{"compound": "Al3PAs2", "space_group": "P3m1", "system": "-0.5% biaxial strain in the (0001) plane", "method": "PBE+D3(BJ)", "volume [Å3/atom]": 22}
{"compound": "MnNbAs2", "space_group": "P-3m1", "system": "-2% biaxial strain in the (0001) plane", "method": "MACE-MPA-0 (machine-learned potential)", "volume [Å3/atom]": 17}